Ca1 Cu1 Pd1 (#74) / PBEsol / longitudinal wave velocity of the polycrystalline aggregate 4.677 km s⁻¹ / vt (polycrystal) 2.441 km s⁻¹ / θD from the mean sound velocity 314.6 K